First-principles data

transition state of the gas-phase reaction MoOF4 + Si(OOH)(OSiH3)3 → Mo(OOSi(OSiH3)3)(OH)F4, singlet path; second reactant: a molecular model of a hydroperoxide; surface modeled: silica by ωB97X-D3(BJ) (remark: another of the model's groups binds in the highest saddle, which may lie too low) => unsigned imaginary frequency ν_i 1378 cm-1, r_Mo–O (extra reactant–reactant bond) 2.15 Å, Mayer bond order for the additional inter-reactant Mo-O bond 0.40, q_Hirshfeld (first reactant fragment) -0.08 e
the transition state of the gas-phase reaction HfI4 + SiH(NH2)3 → HfHI3 + SiI(NH2)3, singlet path; second reactant: a molecular model of a hydride on nitride; surface modeled: silicon nitride by ωB97X-D3(BJ) (remark: another of the model's groups binds in the highest saddle, which may lie too low) => unsigned imaginary frequency ν_i 77 cm-1, r_Hf–Si (extra reactant–reactant bond) 3.10 Å, Mayer bond order for the additional inter-reactant Hf-Si bond 0.15, r_Hf–N (extra reactant–reactant bond) 2.34 Å, Mayer bond order for the additional inter-reactant Hf-N bond 0.44, q_Hirshfeld (first reactant fragment) -0.16 e
transition state for gas-phase ligand exchange between Ir(CH2CHCH2)(CO)3 and SiH2Cl2 to give IrCl(CO)3 and SiH2ClCH2CHCH2, reaction path with 2S+1 = 1 by ωB97X-D3(BJ) => unsigned imaginary frequency ν_i 91 cm-1, q_Hirshfeld (first reactant fragment) 0.54 e
transition state for formation of Ir(SiH3)Cl2 and HCl from IrCl3 and SiH4 by homogeneous vapor-phase silylation, step 1 of 2 on the triplet surface by ωB97X-D3(BJ) => unsigned imaginary frequency ν_i 175 cm-1, r_Ir–H (extra reactant–reactant bond) 1.63 Å, Mayer bond order for the additional inter-reactant Ir-H bond 0.59, q_Hirshfeld (first reactant fragment) -0.13 e, spin density summed over the first reactant's atoms 1.98
the transition state of the gas-phase abstraction Ru(dmpd)2 + CH3 → Ru(CH3C(CH2)CHC(CH2)CH2)(dmpd) + CH4, doublet path; dmpd: 2,4-dimethylpentadienyl by ωB97X-D3(BJ) => unsigned imaginary frequency ν_i 1722 cm-1, q_Hirshfeld (first reactant fragment) 0.01 e, spin density summed over the first reactant's atoms 0.47
the transition state of the gas-phase ligand exchange In(CH3)3 + BCl3 → In(CH3)2Cl + BCl2CH3, singlet path by ωB97X-D3(BJ) => unsigned imaginary frequency ν_i 318 cm-1, q_Hirshfeld (first reactant fragment) 0.00 e
the transition state of the gas-phase ligand exchange MoO2Cl2 + Al(N(CH3)2)3 → MoO2(N(CH3)2)Cl + Al(N(CH3)2)2Cl, singlet path, step 1 of 2 by ωB97X-D3(BJ) => unsigned imaginary frequency ν_i 60 cm-1, q_Hirshfeld (first reactant fragment) -0.18 e
transition state of the gas-phase silylation MoH2Cp2 + SiH4 → MoH2(SiH3)Cp + CpH, triplet PES by ωB97X-D3(BJ) => unsigned imaginary frequency ν_i 651 cm-1, r_Mo–H (extra reactant–reactant bond) 1.74 Å, Mayer bond order for the additional inter-reactant Mo-H bond 0.44, r_H–Si (extra reactant–reactant bond) 1.97 Å, Mayer bond order for the additional inter-reactant H-Si bond 0.25, q_Hirshfeld (first reactant fragment) 0.16 e
the transition state of the gas-phase reaction Ru(EtCp)2 + Si(OH)(NH2)3 → Ru(OSi(NH2)3)(EtCp) + EtCpH, singlet path; second reactant: a molecular model of a silanol on nitride; surface modeled: silicon nitride; EtCpH: 1-ethylcyclopentadiene by ωB97X-D3(BJ) (remark: another of the model's groups binds in the highest saddle, which may lie too low) => unsigned imaginary frequency ν_i 1376 cm-1, r_Ru–N (extra reactant–reactant bond) 2.18 Å, Mayer bond order for the additional inter-reactant Ru-N bond 0.42, q_Hirshfeld (first reactant fragment) -0.01 e
the transition state of the gas-phase addition MoO2Cl2 + H2 → Mo(OH)2Cl2, singlet path by ωB97X-D3(BJ) => unsigned imaginary frequency ν_i 2041 cm-1, r_Mo–H (extra reactant–reactant bond) 2.40 Å, Mayer bond order for the additional inter-reactant Mo-H bond 0.18, q_Hirshfeld (first reactant fragment) -0.10 e
TS of the protolysis TiF4(g) + (CH3)2NNH2(g) → Ti(CH3N(CH3)NH)F3(g) + HF(g), reaction path with 2S+1 = 1 by ωB97X-D3(BJ) => unsigned imaginary frequency ν_i 265 cm-1, q_Hirshfeld (first reactant fragment) -0.29 e
transition state of the gas-phase oxidative addition Ir(hfac)(CO)2 + H2 → IrH2(hfac)(CO)2, singlet path; hfac: hexafluoroacetylacetonate by ωB97X-D3(BJ) => unsigned imaginary frequency ν_i 200 cm-1, q_Hirshfeld (first reactant fragment) -0.08 e
activated complex in the gas-phase addition reaction between OsO4 and SiH4 that gives OsH(O)3(SiH3O), reaction path with 2S+1 = 1 by ωB97X-D3(BJ) => unsigned imaginary frequency ν_i 426 cm-1, r_Os–Si (extra reactant–reactant bond) 2.87 Å, Mayer bond order for the additional inter-reactant Os-Si bond 0.21, q_Hirshfeld (first reactant fragment) 0.01 e
transition state of the gas-phase silylation Cu(iPr-amd) + Si2H6 → Cu(SiH3) + SiH3N(C(CH3)(NCH(CH3)2))(CH(CH3)2), singlet path; iPr-amd: N,N'-diisopropylacetamidinate by ωB97X-D3(BJ) => unsigned imaginary frequency ν_i 138 cm-1, r_Cu–Si (extra reactant–reactant bond) 2.29 Å, Mayer bond order for the additional inter-reactant Cu-Si bond 0.59, q_Hirshfeld (first reactant fragment) 0.18 e
transition state for gas-phase ligand exchange between Co(CH2CHCH2)(CO)3 and AlCl3 to give CoCl(CO)3 and Al(CH2CHCH2)Cl2, step 1 of 2 along the singlet reaction coordinate by ωB97X-V => unsigned imaginary frequency ν_i 46 cm-1, q_Hirshfeld (first reactant fragment) 0.40 e
transition state of the gas-phase reaction HfCpCl3 + cyclo[NHSiH2NHSiH2] → Hf(cyclo[NSiH2NHSiH2])CpCl2 + HCl, singlet path; second reactant: a molecular model of a silazane ring of two Si; surface modeled: silicon nitride by ωB97X-D3(BJ) => unsigned imaginary frequency ν_i 649 cm-1, q_Hirshfeld (first reactant fragment) -0.03 e
first-order saddle point on the gas-phase protolysis pathway from AlH(CH3)2 + CH3OH to AlH(CH3O)(CH3) + CH4, reaction path with 2S+1 = 1 by ωB97X-D3(BJ) => unsigned imaginary frequency ν_i 1278 cm-1, r_Al–H (extra reactant–reactant bond) 1.80 Å, Mayer bond order for the additional inter-reactant Al-H bond 0.14, q_Hirshfeld (first reactant fragment) -0.02 e
the transition state of the gas-phase reaction HCl + SiH3OSiOSiH3 → SiHCl(OSiH3)2, singlet path; second reactant: a molecular model of a twofold Si, which is a silylene; surface modeled: silica by ωB97X-D3(BJ) => unsigned imaginary frequency ν_i 1102 cm-1, q_Hirshfeld (first reactant fragment) -0.17 e
transition state of the gas-phase abstraction Ir(EtCp)(cod) + OH → Ir(cyclo[C(CH2CH2)CHCHCHCH])(cod) + H2O, doublet path; cod: 1,5-cyclooctadiene by ωB97X-D3(BJ) => unsigned imaginary frequency ν_i 1191 cm-1, q_Hirshfeld (first reactant fragment) 0.14 e, spin density summed over the first reactant's atoms 0.41
transition state for the oxidative addition reaction MoI4 + SiH4 → MoH(SiH3)I4 in the gas phase, reaction path with 2S+1 = 1 by ωB97X-D3(BJ) => unsigned imaginary frequency ν_i 33 cm-1, q_Hirshfeld (first reactant fragment) 0.11 e
transition state of the gas-phase protolysis WOCl4 + (CH3)3CNH2 → WO((CH3)3CNH)Cl3 + HCl, reaction path with 2S+1 = 1 by ωB97X-D3(BJ) => unsigned imaginary frequency ν_i 440 cm-1, q_Hirshfeld (first reactant fragment) -0.09 e
transition state of the gas-phase silylation Ir(acac)(CO)2 + SiH2Cl2 → Ir(SiHCl2)(CO)2 + Hacac, singlet path, step 2 of 2; Hacac: acetylacetone (enol), acac: acetylacetonate by ωB97X-D3(BJ) => unsigned imaginary frequency ν_i 201 cm-1, r_Ir–H (extra reactant–reactant bond) 1.54 Å, Mayer bond order for the additional inter-reactant Ir-H bond 0.87, q_Hirshfeld (first reactant fragment) 0.08 e
the transition state of the gas-phase reaction Hf(CH3)2Cp2 + SiH(OSiH3)3 → Hf(Si(OSiH3)3)(CH3)2Cp + CpH, singlet path; second reactant: a molecular model of a hydride; surface modeled: silica by ωB97X-D3(BJ) => unsigned imaginary frequency ν_i 56 cm-1, r_Hf–H (extra reactant–reactant bond) 2.18 Å, Mayer bond order for the additional inter-reactant Hf-H bond 0.14, q_Hirshfeld (first reactant fragment) 0.21 e
transition state of the gas-phase silylation Ta((CH3)3CN)(N(CH3)2)3 + SiH4 → Ta((CH3)3CN)(N(CH3)2)2(SiH3) + HN(CH3)2, reaction path with 2S+1 = 1 by ωB97X-D3(BJ) => unsigned imaginary frequency ν_i 830 cm-1, q_Hirshfeld (first reactant fragment) 0.37 e
transition state of the gas-phase oxidative addition Ru(C2H5)Cp(CO) + CH4 → RuH(C2H5)(CH3)Cp(CO), step 1 of 2 along the singlet reaction coordinate by ωB97X-D3(BJ) => unsigned imaginary frequency ν_i 82 cm-1, q_Hirshfeld (first reactant fragment) 0.00 e
the transition state of the gas-phase reaction Si(CH3)3(OCH3) + Si(OH)(OSiH3)3 → Si(OH)(CH3)3 + Si(OCH3)(OSiH3)3, singlet path; second reactant: a molecular model of a lone silanol; surface modeled: silica by ωB97X-D3(BJ) => unsigned imaginary frequency ν_i 89 cm-1, q_Hirshfeld (first reactant fragment) 0.09 e
the transition state of the gas-phase oxidative addition MoCp(CO)(NO) + NH3 → MoH(NH2)Cp(CO)(NO), singlet path by ωB97X-D3(BJ) => unsigned imaginary frequency ν_i 1082 cm-1, r_C–H (extra reactant–reactant bond) 1.83 Å, Mayer bond order for the additional inter-reactant C-H bond 0.17, q_Hirshfeld (first reactant fragment) 0.12 e
transition state of the gas-phase oxidative addition CoCp(CO) + HCl → CoHCpCl(CO), triplet PES by ωB97X-D3(BJ) => unsigned imaginary frequency ν_i 610 cm-1, q_Hirshfeld (first reactant fragment) 0.20 e, spin density summed over the first reactant's atoms 2.02
ScCl3 + SiH3 → ScCl2 + SiH3Cl TS (abstraction, gas phase), on the doublet surface by ωB97X-D3(BJ) => unsigned imaginary frequency ν_i 112 cm-1, r_Sc–Si (extra reactant–reactant bond) 2.84 Å, Mayer bond order for the additional inter-reactant Sc-Si bond 0.43, q_Hirshfeld (first reactant fragment) -0.17 e, spin density summed over the first reactant's atoms 0.70
transition state of the gas-phase oxidative addition IrCp(CO) + H2 → IrH2Cp(CO), triplet PES by ωB97X-D3(BJ) => unsigned imaginary frequency ν_i 563 cm-1, q_Hirshfeld (first reactant fragment) -0.02 e, spin density summed over the first reactant's atoms 1.88
first-order saddle point on the gas-phase protolysis pathway from Zn(CH3)2 + HI to Zn(CH3)I + CH4, reaction path with 2S+1 = 1 by ωB97X-D3(BJ) => unsigned imaginary frequency ν_i 818 cm-1, r_Zn–H (extra reactant–reactant bond) 1.89 Å, Mayer bond order for the additional inter-reactant Zn-H bond 0.13, q_Hirshfeld (first reactant fragment) 0.12 e
transition state of the gas-phase reaction CoCp(CO) + SiH3OH → CoH(OSiH3)Cp(CO), triplet path; second reactant: a molecular model of a lone silanol, in its smallest model; surface modeled: silica by ωB97X-D3(BJ) => unsigned imaginary frequency ν_i 938 cm-1, q_Hirshfeld (first reactant fragment) 0.26 e, spin density summed over the first reactant's atoms 2.02